We ran HSE on Tb(SeO3)F in P21/m (remark: without LO-TO splitting) and found that its ω_max(Γ) is 893 1/cm.
We ran r²SCAN on dilute-limit In incorporation in NbTiC2 in R-3m and found that its indium heat of solution is 4.04 eV, its dissolution energy of indium at saturation is 4.04 eV and its ΔV_rel(In) is 4.0 Å³.
When RuV20Si4C7 in Cmm2 is calculated with r²SCAN, the net magnetization is 0.00 μB/atom.
When SnZrTe4 in Cmc21 (element: Sn) is calculated with r²SCAN, calibrated, the tin-119 chemical isomer shift is 2.51 mm/s.
When the (021) surface of Hf6N5 in C2/m is calculated with RPA, on RPBE's structures, the CO adsorption energy (RPA) is -2.40 eV.
We ran r²SCAN+rVV10 on thallium indium disulfide-III in P63/mmc and found that its E_form is -0.71 eV per atom.
We ran r²SCAN on Pt2NiZnO6 in R3 and found that its E_form is -0.92 eV per atom.
When Pt8U in I4/mmm is calculated with r²SCAN+rVV10, the ρ_calc is 20.66 g cm⁻³, the energy above the convex hull of competing phases is -28 meV per atom, the E_coh per atom is 6.54 eV per atom and the DOS at the Fermi level is 0.72 per eV per atom.